{"formula": "Au2Ge3", "sg": "P63/mmc", "xc": "HSEsol", "average volume per atom [Å³/atom]": 19.4}
{"formula": "CoAu5", "sg": "P4/mmm", "xc": "OFR2", "average volume per atom [Å³/atom]": 16.2}
{"formula": "Mg2Ir2Ga3", "sg": "C2/m", "case": "ε_biax = -1.2% in the (001) plane", "xc": "GGA-PBEsol", "average volume per atom [Å³/atom]": 16.5}
{"formula": "GeCu2O4", "sg": "C2/c", "xc": "r²SCAN", "average volume per atom [Å³/atom]": 10.8}
{"formula": "NbWS2Se2", "sg": "Pm", "xc": "r2SCAN+D3(BJ)", "average volume per atom [Å³/atom]": 20.0}
{"formula": "HfNi2Al5", "sg": "I4/mmm", "case": "-3% biaxial strain in the (001) plane", "xc": "GGA-PBEsol", "average volume per atom [Å³/atom]": 13.7}
{"formula": "Ta5W2", "sg": "C2/m", "xc": "r²SCAN", "average volume per atom [Å³/atom]": 17.4}
{"formula": "CuGaOTe", "sg": "P4/nmm", "xc": "SevenNet-l3i5 (machine-learned potential)", "average volume per atom [Å³/atom]": 16.0}